First-principles data

Calculations on a nearest-neighbor V_O–Y_Zr pair in HfZrO4 (Pc) (polar orthorhombic phase, Hf and Zr in alternate (001) planes, charge 0, spin 1/2, on the O site with 1 Hf and 2 Zr at a mean 2.11 Å, about C1 symmetry, nucleus: Hf with 7 O at 2.04 to 2.27 Å, 3.52 Å from the atom with the most spin) with DD-PBE0 on HSE06 geometries (remark: the isotropic part lacks core polarization) yield an isotropic ¹⁷⁷Hf hyperfine coupling a of 19.2 MHz and an axial ¹⁷⁷Hf hyperfine coupling b (A∥ = a + 2b) of 0.61 MHz. With hybrid DFT (HSE06), we obtain for a Co_Ti center in tetragonal SrTiO3 (charge 0, spin 1/2, about C1 symmetry, nucleus: O with 1 Ti at 1.92 Å, 1 Co at 1.94 Å and 4 Sr at 2.67 to 2.78 Å, 1.94 Å from the atom with the most spin) (remark: some of the distortion may be the host's own) a principal ¹⁷O hyperfine value (smallest in size) of -1.07 MHz, a principal ¹⁷O hyperfine value (middle in size) of 4.15 MHz, a principal ¹⁷O hyperfine value (largest in size) of -12.2 MHz and a core-polarization part of the isotropic ¹⁷O hyperfine coupling of 0.45 MHz. Calculations on B on Al's site next to a vacancy of Al in wurtzite AlN (P63mc) (charge -1, spin 1, about C1 symmetry, nucleus: N with 1 B at 1.59 Å and 2 Al at 1.94 to 1.95 Å, with the most spin) with hybrid DFT (HSE06) yield an isotropic ¹⁴N hyperfine coupling a of 15.3 MHz, an axial ¹⁴N hyperfine coupling b (A∥ = a + 2b) of 19.1 MHz, a quadrupole coupling eQVzz/h of ¹⁴N of 4.55 MHz, a field-gradient asymmetry η of 0.48, a net spin on the atom (in its Voronoi cell) of 0.814 electrons and a net s spin on the atom (in its PAW sphere) of 0.021 electrons. With rev-vdW-DF2, we obtain for the transition state for diffusion of H into the Pd(111) surface (the most weakly bound atom of an adsorbed layer of 15.1 H atoms/nm² (9 per cell), with the others left on the surface, between its most stable site up to 2.15 Å deep and that 2.15 to 4.3 Å deep) a vibrational frequency of H in the fixed host (lower of two modes across the path) of 1411 cm⁻¹ and a vibrational frequency of H in the fixed host (higher of two modes across the path) of 1414 cm⁻¹. Calculations on an O atom (bonded to 2 Ga and 1 Zn; 3.91 Å from the defect) at an O vacancy holding one H (charge -1; as H on metal; the missing O was bonded to 3 Ga; nearest metals Ga at 1.5 Å, Ga at 1.7 Å, Ga at 2.1 Å, Zn at 3.6 Å and Ga at 3.6 Å) in non-crystalline Ga-Zn oxide of metal composition Ga:Zn = 2:1 with LAK on r2SCAN geometries (remark: such values missed their lab check; a learned potential made the glass; metals trap two of the electrons) yield a quadrupole coupling C_Q of ¹⁷O of 4.61 MHz. Calculations on the recoil ejection of TiCl from the surface of initially bare TiN(100), then modified (added Cl: 8.4 per nm²) (kick along the outward normal to the group TiCl as a whole, which has 5 Ti-N bonds to the surface and whose Ti lies 2.21 Å below the highest atom, 0.71 nm² cell at 0 K) with DFT (r2SCAN) yield a mean length of its Ti-N bonds to the surface (before the kick) of 2.16 Å, a Ti-Cl bond length within the group (before the kick) of 2.21 Å, a total Bader charge of the group (before the kick) of 1.44 e, a Bader charge of the kicked Ti (before the kick) of 1.93 e and a mean Bader charge of the N bonded to it (before the kick) of -1.64 e. With r2SCAN+rVV10//rev-vdW-DF2, we obtain for the reaction Rh(EtCp)* + O* → Rh(cyclo[C(CHCH3)CHCHCHCH])* + OH* on Rh(100) (remark: the same calculation in rev-vdW-DF2 missed its lab check; the barrier may be too low, as DFT didn't follow the whole path) an activation barrier from the separately adsorbed reactants of 1.00 eV. With DFT (r2SCAN), we obtain for a free-standing 0.49 nm thick (100) film of PtAl2 (Fm-3m) (3 atomic layers, both faces Al-terminated, 300 K, current along [011], by projection on atomic spheres) a share of the ballistic conductance (layer 1 from the top, Al) of 27.1 % and a share of the ballistic conductance (layer 2 from the top, Pt) of 45.8 %.